Crystal, Theory, Remark, log₁₀ of the per-pore translocation rate in s⁻¹ from gas at 25 °C and 1 bar, log₁₀ of the per-pore translocation rate in s⁻¹ from gas at 400 °C and 1 bar
single H2S molecule on a suspended graphene membrane with a nanopore left by one missing six-membered ring and 6 nitrogen atoms replacing the rim carbons, transition-state theory on HSE06-D3(BJ) on r2SCAN+rVV10 geometries, "not checked against measurements; assumes that the spin changes freely; the molecule can also react with the sheet; rough, by a factor of ten or more; no tunnelling", -13.5, -3.2